{"formula": "AlPRb(01-14)", "sg": "P-3m1, trigonal", "xc": "r2SCAN", "surface energy [J m-2]": 0.23}
{"formula": "Cd4SSe2Te(1 0 2)", "sg": "I-42m, tetragonal", "xc": "r2SCAN+rVV10", "surface energy [J m-2]": 0.46}
{"formula": "NaO2V(10-14)", "sg": "R-3m, rhombohedral", "xc": "r2SCAN", "surface energy [J m-2]": 0.92}
{"formula": "BPSi2(11-26)", "sg": "R3m, rhombohedral", "xc": "r2SCAN", "surface energy [J m-2]": 1.03}